Calculated properties

In$_{7}$Ir$_{2}$Y (space group I4/mmm, no. 139) was studied in r²SCAN+rVV10, where its compression modulus equals 93 GPa.

ZnMg$_{2}$Li (space group Fm-3m, no. 225) was studied in r2SCAN meta-GGA, where its compression modulus equals 44 GPa.

Ga$_{3}$BeIr$_{4}$ (space group P4/mmm, no. 123) was studied in r2SCAN meta-GGA, where its atomic volume equals 13 Å³/atom.

Within r2SCAN meta-GGA, the Ag$_{2}$Pd$_{6}$S (311) surface (space group Fm-3m, no. 225) is found to have a surface energy per unit area of 1.3 J/m^2.

Within r²SCAN+rVV10, ZnRhBa$_{2}$ (space group P6$_{3}$/mmc, no. 194) is found to have an elastic shear modulus of 7 GPa and a modulus of elasticity of 18 GPa.

Th$_{2}$Ge (space group I4/mcm, no. 140) was studied in r2SCAN meta-GGA, where its average energy of a set of vacancies equals 2.57 eV.

the NbTiBiO$_{6}$ (001) surface (space group P1, no. 1) was studied in r²SCAN+rVV10 (remark: a learned potential puts a cut that couldn't be used 0.21 J/m² lower), where its semi-local DFT electron affinity (EA) equals 3.43 eV and its depth of the valence band maximum below the vacuum level in semilocal DFT equals 6.27 eV.

the L12 PtFe$_{3}$ (110) surface (space group Pm-3m, no. 221) was studied in r2SCAN meta-GGA, where its surface energy per unit area equals 2.1 J/m^2.

Within r2SCAN meta-GGA, Zn$_{2}$TiGe (space group P4/mmm, no. 123) is found to have an elastic shear modulus of 70 GPa and a modulus of elasticity of 175 GPa.

Within r2SCAN meta-GGA, InSr$_{2}$Ge (space group P2$_{1}$/m, no. 11) is found to have a compression modulus of 36 GPa.

Within r2SCAN meta-GGA, PdYTm (space group Pnma, no. 62) (remark: 4f moments left out) is found to have a magnetic moment of 0.0 μB/atom.

TaZrHf$_{14}$O$_{32}$ (space group P1, no. 1) was studied in r2SCAN meta-GGA, where its theoretical density equals 9.86 g/cm^3, its ΔE vs. competing phases equals 15 meV per atom and its E$_{coh}$ equals 7.76 eV per atom.

Within r2SCAN meta-GGA, the PtPd$_{5}$CrTe$_{2}$ (001) surface (space group I4mm, no. 107) (remark: on the PtTe side of (001), with the saddle 0.17 eV below the gas) is found to have a r2SCAN activation energy for H$_{2}$S dissociation from the gas phase of 0.00 eV.

the Al$_{2}$GeSe (211) surface (space group I-42d, no. 122) was studied in r²SCAN+rVV10, where its surface energy per unit area equals 0.9 J/m^2.

Within r²SCAN+rVV10, MoGa$_{2}$O$_{6}$ (space group Pbcn, no. 60) is found to have a formation energy from the elements of -2.1 eV per atom.

OsAsSe (space group P2$_{1}$/c, no. 14) (start: r²SCAN) was studied in GW (G0W0@r²SCAN), where its calculated bandgap equals 1.3 eV.

Within r2SCAN meta-GGA, SrVTeO6 (space group P-31c) is found to have a magnetic moment of 0.0 μB/atom.

Within r2SCAN meta-GGA, Ni2ZnSn (space group Fm-3m) is found to have a theoretical density of 9.33 g/cm^3, a ΔE vs. competing phases of 74 meV per atom, an E$_{coh}$ of 3.67 eV per atom and a density of states at the Fermi energy of 0.42 per eV per atom.

Within r²SCAN+rVV10, the IrOsHf$_{2}$ (111) surface (space group Fm-3m, no. 225) is found to have a surface energy per unit area of 2.5 J/m^2.

Within HSE06 hybrid DFT, BaLaCuSe3 (space group Pnma) is found to have a calculated direct band gap of 1.97 eV.

ErNbO4 (space group C2/c) was studied in r2SCAN meta-GGA, where its theoretical density equals 7.47 g/cm^3 and its ΔE vs. competing phases equals -108 meV per atom.

Within HSE06 with spin-orbit coupling where it matters, over all directions, Ti4As2O11 (space group C2/c) is found to have a m$_{e}$* of 1.44 m_e.

The (31-1) surface of Zr2NiGa3 (space group Cm) (no spin) was studied in r2SCAN meta-GGA, where its surface energy per unit area equals 1.7 J/m^2.

Al$_{2}$PuGe (space group P4/mmm, no. 123) was studied in r2SCAN meta-GGA, where its magnetic moment equals 0.0 μB/atom.

Within r2SCAN meta-GGA, the Be$_{2}$Zr$_{2}$Mg (310) surface (space group P4/mbm, no. 127) is found to have an electron work function of 3.9 eV.

Within r2SCAN meta-GGA, the Pt$_{8}$Zr (110) surface (space group I4/mmm, no. 139) is found to have an electron work function of 5.4 eV.

Sc2CoCuSn2 (space group P3m1) was studied in r2SCAN meta-GGA, where its magnetic moment equals 0.0 μB/atom.

Nb5Te (space group P2/m) (no spin) was studied in r²SCAN+rVV10, where its formation energy from the elements equals -0.1 eV per atom.

Within HSE06, as a correction to r²SCAN+rVV10, the Mg$_{2}$TeI$_{2}$ (0001) surface (space group R-3m, no. 166) is found to have a HSE06 ionization potential of 5.86 eV and an electron affinity χ of the lowest-energy surface calculated with HSE06 of 3.51 eV.

the monoclinic FeAsO$_{4}$ (011) surface was studied in HSE06, as a correction to r²SCAN+rVV10 (remark: about 0.6 eV less on a face of like energy), where its HSE06 ionization potential equals 9.71 eV and its electron affinity χ of the lowest-energy surface calculated with HSE06 equals 5.57 eV.

Within r2SCAN meta-GGA, the ScThGe$_{4}$ (102) surface (space group Amm2, no. 38) is found to have a r2SCAN molecular adsorption energy of N$_{2}$ of -0.67 eV.

Within HSE06 hybrid DFT, Ga$_{7}$Fe$_{8}$CoTe$_{8}$O$_{48}$ (space group P312, no. 149) is found to have an atomic volume of 10 Å³/atom.